Calculated properties

[SevenNet-0 (machine-learned potential)] ZnBeS₂ (#166): lowest zone-centre optic mode frequency (negative when imaginary) = -77.26 cm⁻¹
[DFT-PBEsol] lanthanum copper oxyselenide (#129), -1.6% biaxial strain in the (001) plane: lowest zone-centre optic mode frequency (negative when imaginary) = 66.49 cm⁻¹, one-third of the trace of the high-frequency dielectric tensor = 8.355, mean long-wavelength refractive index = 2.890
[DFT-PBE] magnesium germanium nitride (#160): lowest zone-centre optic mode frequency (negative when imaginary) = 154.6 cm⁻¹
[DFT-PBEsol] 2H-silicon carbide, -0.75% biaxial strain in the (0001) plane: lowest zone-centre optic mode frequency (negative when imaginary) = 252.9 cm⁻¹